First-principles data

| compound | space group | case | functional | remark | result |
|---|---|---|---|---|---|
| beta-silicon nitride | P63/m | (C_Si–Al_Si) defect complex, charge 0, C1 symmetry, local vibrational mode: the 3rd highest of 3, mostly of atoms other than the defect's C, in a phonon gap | r2SCAN | its lab check passed, but had no case like this; may lie within the host's longitudinal optical band | harmonic wavenumber ν̃ 760 cm-1; ω_harm (¹²C → ¹³C at the defect's C) 759 cm-1 |
| gaseous PbOF⁻ | - | singlet, anion of: fluorooxolead | ωB97X-D3(BJ) | - | harmonic frequency ω_1 (of 3 modes, lowest first) 180 cm-1; harmonic frequency ω_2 (of 3 modes, lowest first) 388 cm-1; harmonic frequency ω_3 (of 3 modes, lowest first) 722 cm-1 |
| α-cristobalite SiO2(101) with 4.9 single silanols per nm² | - | band of the antisymmetric Mo-Cl stretch of Cl bonded to Mo (one mode per cell) at the reacting site before the step O-MoCl4* + H2O → O-MoCl3(OH)* + HCl (earlier: MoCl5 binds at O-H and loses Cl as HCl), 1.6 nm² cell | r2SCAN+rVV10 | such values missed their lab check in r2SCAN+rVV10; less sure, as it couples to atoms that were held | band position (harmonic approximation) 430 cm-1; ν̃_harm with H replaced by ²H 435 cm-1 |
| IGZO | P2/m | (Va_Ga–Si_Ga) defect complex, Ga and Zn ordered in rows, charge -2, C1 symmetry, local vibrational mode: the 3rd highest of 4, mostly of atoms other than the defect's Si | r2SCAN | its lab check passed, but had no case like this | harmonic wavenumber ν̃ 815 cm-1; harmonic frequency with the defect's ²⁸Si replaced by ³⁰Si 813 cm-1 |
| (-111) facet of monoclinic HfO2 hydroxylated to 2.3 terminal and 2.3 bridging OH sites per nm² | - | band of the torsion of OH bonded to Hf (3 modes per cell), 1.3 nm² cell | PBEsol | such values missed their lab check in r2SCAN+rVV10 | intensity-weighted mean harmonic frequency 544 cm-1 |
| bare α-Al2O3(0001) | - | band of the Al-N stretch of N bonded to Al and two C (mixed with the motion of the slab's own bonds; one mode per cell) at the reacting site after the step SiMe3(NMe2) → SiMe3* + NMe2*, 1.4 nm² cell | PBEsol | such values missed their lab check in r2SCAN+rVV10; the product may have lower forms | band position (harmonic approximation) 647 cm-1 |
| stepped 4H-SiC(0001) (bilayer steps, H-covered) | - | band of the C-H stretch of CH bonded to three Si (2 modes per cell) at the reacting site before the step H* + H* → H2(g) (at two neighbouring atoms of a step's edge (C-H and C-H); with very narrow terraces), 2.6 nm² cell | r2SCAN+rVV10 | - | intensity-weighted mean harmonic frequency 3010 cm-1; anharmonic frequency (Morse estimate) 2879 cm-1; ν̃_harm with H replaced by ²H 2208 cm-1 |
| otherwise H-covered Ge(110) | - | band of the bend of SiH bonded to Ge (one mode per cell) at the reacting site after the step SiH3* → SiH* + H2(g) (at two bonded surface atoms (Ge-SiH3 and Ge-H)), 1.4 nm² cell | r2SCAN+rVV10 | the product may have lower forms | band position (harmonic approximation) 540 cm-1; ν̃_harm with H replaced by ²H 393 cm-1 |
| monoclinic ZrO2 | P21/c | Si on Zr's site next to interstitial H, charge -1, C1 symmetry, local vibrational mode: the highest of 6, mainly a stretch of Si-H | PBEsol at r2SCAN's lattice | - | harmonic wavenumber ν̃ 2562 cm-1 |
| clean Si0.25Ge0.75(001)-2×1 | - | band of the Si-H stretch of SiH3 bonded to Si (the higher in wavenumber of 2 such; one mode per cell) at the reacting site after the step Si2H6(g) → Si2H5* + H* (at the two atoms of one dimer (bare Si and bare Si)), 2.5 nm² cell | rev-vdW-DF2 | the product may have lower forms | band position (harmonic approximation) 2130 cm-1 |
| carbon | Fd-3m | (H_i–C_i) defect complex, charge -1, Cs symmetry, local vibrational mode: the 3rd highest of 7 found about its light atoms, a bend or wag of H across its bond to C | r2SCAN | - | harmonic wavenumber ν̃ 1803 cm-1; ω_harm (¹²C → ¹³C at the defect's C) 1796 cm-1; ω_harm (¹²C → ¹³C at one C 1.31 Å from defect C) 1795 cm-1 |
| wurtzite GaN | P63mc | F on N's site next to F on N's site, charge +2, C1 symmetry, local vibrational mode: the highest of 2, in a phonon gap | PBEsol at r2SCAN's lattice | its lab check passed, but had no case like this | harmonic wavenumber ν̃ 363 cm-1 |